Fe$_{6}$TiHf$_{5}$ in Immm; r²SCAN; volume 14.9 Å³ per atom
AlCd$_{2}$LiTe$_{4}$ in I-4; r2SCAN+rVV10 shifted to the HSE06 gap; refractive index at 589 nm (across c) 2.81; refractive index at 589 nm (along c) 2.78
BiPd$_{2}$Sr$_{2}$ in C2/c; r2SCAN+rVV10; volume 25.6 Å³ per atom
C$_{10}$H$_{13}$N$_{2}$O$_{7}$Re in P-1; r2SCAN+rVV10 shifted to the HSE06 gap; refractive index at long wavelengths 1.78; electronic permittivity 3.18; refractive index at 589 nm 1.82; birefringence at long wavelengths 0.073; birefringence at 589 nm 0.084; Abbe number 27